Task: estimate the RPBE ΔSCF on r²SCAN+rVV10 geometries result for a surface W atom (bonded to 2 H and 10 W, and to 2 B of the adsorbate; 0.1 Å above the adsorbate-free surface's top heavy atom) beside reacted B2H6 (split into BH3 (on W), BH2 (on W) and H (on W)) on bare W(110) (coverage 0.88 per nm²) (remark: its lab check passed, but had no case like this; other products may be lower).
Answer: W 4f7/2 BE (vs. EF, one-point calibration to experiment) 31.42 eV and W 4f7/2 CLS relative to the substrate component 0.03 eV